Computed values

formula; space group; theory; volume [Å³ per atom]
WRuSi4; C2/m; BLYP; 14